Calculated properties

Within r²SCAN+rVV10, monoclinic BiCl4Tl (C2/c, monoclinic) is found to have a ΔEf of -1.20 eV atom⁻¹.
Within r²SCAN+rVV10, monoclinic C12H10Br2N2 (P2_1/c, monoclinic) is found to have a ΔEf of -0.01 eV atom⁻¹.
Within r2SCAN meta-GGA, Cu2NiPS4 (I-4) is found to have a ΔEf of -0.32 eV atom⁻¹.
Within r²SCAN+rVV10, monoclinic CeNpRb2S4 (P2/m, monoclinic) is found to have a ΔEf of -2.03 eV atom⁻¹.
tetragonal Al2CoFe2Hf2Rh (P-4m2, tetragonal) was studied in r2SCAN meta-GGA, where its ΔEf equals -0.51 eV atom⁻¹.
orthorhombic Ba2In3Sn (Pmm2, orthorhombic) was studied in r2SCAN meta-GGA, where its ΔEf equals -0.65 eV atom⁻¹.
Within r2SCAN meta-GGA, Ag5SF2 (Cm) is found to have a ΔEf of -0.60 eV atom⁻¹.
MnIn2SeS3 (P1) was studied in r²SCAN+rVV10, where its ΔEf equals -0.81 eV atom⁻¹.
Sr2Ag2SeSF2 (P4mm) was studied in r2SCAN meta-GGA, where its ΔEf equals -2.27 eV atom⁻¹.
C14 Be2Cr was studied in r2SCAN meta-GGA, where its ΔEf equals -0.27 eV atom⁻¹.
Within r²SCAN+U+rVV10, Rb3VBr7 (Cm) is found to have a ΔEf of -1.42 eV atom⁻¹.
Within r²SCAN+U, orthorhombic F6FeGeRb2 (Immm, orthorhombic) is found to have a ΔEf of -2.60 eV atom⁻¹.